Computed values

Compound	Space group	Theory	Hole mass (harmonic mean over directions) [m_e]	Shear modulus (Hill average) [GPa]	Young's modulus (Hill average) [GPa]	Elastic constant C11 [GPa]	Elastic constant C12 [GPa]
CsHI2	I4/mcm	PBEsol	0.821	4.33	11.22	15.27	8.21